Computed values

formula & theory & nearest-neighbour N_ads–Mo_surf distance [Å] & N-H bond length of the adsorbed species [Å] & N–N bond distance in the adsorbate [Å] \\
\hline
NH$_2$NH adsorbate on Mo(110) & rev-vdW-DF2 & 2.16 & 1.03 & 1.46 \\